DFT results

Task: estimate the PET-OMat-S (machine-learned potential) result for GeMoO5 in Pmn2_1, #31.
Answer: volume 12.7 Å³ per atom

Q: What does DFT-PBE give for Ge4NiPdPt2 in Pm, #6?
A: The formation energy is -0.43 eV per atom.

Task: estimate the PBE0@PBE result for AsClO4Y4 in P2/m, #10 ([010] axis strained uniaxially by +0.5%).
Answer: calculated band gap 2.55 eV

Q: What does DFT-r2SCAN give for Mg3O4Zn in Pm-3m, #221?
A: The calculated band gap is 2.83 eV.

Q: What does DFT-r2SCAN give for Pb2Se2VO8Cl in P21 (at 2 GPa) (remark: doubtful)?
A: The electron effective mass is 1.88 electron masses.

Task: estimate the PBE+D3(BJ) result for AlBN2 in Amm2, #38.
Answer: lattice constant a 6.195 Å, lattice constant b 2.773 Å, lattice constant c 14.98 Å, density 2.547 g/cm³, mean distance to the nearest neighbour 1.559 Å and shortest distance from B to its first shell of neighbours 1.382 Å

Task: estimate the DFT-PBE result for GeN4SnZn2 in Pc, #7 ([001] axis strained uniaxially by +1.5%).
Answer: volume 12.9 Å³ per atom

Task: estimate the DFT-PBEsol result for rock salt MgS.
Answer: hole mass (harmonic mean over directions) 0.484 m_e